Calculated properties

When PbCd3Se2S2 (C2) is calculated with MS1, the energy of mixing from PbCd3Se4 and PbCd3S4 in the I-42m structure is -1.351 meV/atom.